Simulation summary

compound  case  functional  remark  initial-state O 1s core-level shift (CLS) from the mean O binding energy in the defect-free film [eV]  O 1s binding energy shift without final-state effects, relative to the same atom in the absence of the defect [eV]
amorphous InGaZnO4 (a-InGaZnO4)  O atom (bonded to 1 In and 3 Zn; 3.25 Å from the defect) at interstitial H (charge +1; as a hydroxyl; nearest metals Ga at 2.4 Å, Zn at 2.5 Å, Zn at 2.7 Å, Zn at 2.8 Å and Ga at 2.9 Å)  r2SCAN  not checked against measurements; a learned potential made the glass; includes a lasting rearrangement of the glass; without the cell's charged background, about 0.2 eV higher per unit of positive charge; with the core hole its sign may differ  -0.36  0.29